First-principles data

A Si atom (bonded to 2 C and 2 N) of intact adsorbed SiMe2(NMe2)2 on bare (0001) surface of α-Al2O3 (adsorption density 0.73 nm⁻²) was studied in HSE06 ΔSCF on r2SCAN+rVV10 geometries (remark: its lab check passed, but had no case like this; at best metastable, as a reacted form is lower), where its Si 2p3/2 XPS binding energy referred to the vacuum level of the surface before adsorption and calibrated to a single measured peak equals 107.54 eV.